Simulation summary

With the study of adsorption in HSE06 (starting from r2SCAN+rVV10's structures), we obtain for the (110) surface plane of trirhenium nonabromide (ReBr3) [P2_1/m] (slab: large) a CO adsorption energy (HSE06) of -0.31 eV.